[r2SCAN on HSE06 geometries] rutile GeO2 (space group P42/mnm), Pt on Ge's site, charge +1, spin 1/2, about D2h symmetry, nucleus: Ge with 6 O at 1.87 to 1.93 Å, 3.47 Å from the atom with the most spin, mean of 4 alike: ⁷³Ge quadrupolar coupling constant = 17.4 MHz, integrated spin magnetization in the atom's Voronoi volume = -0.001 electrons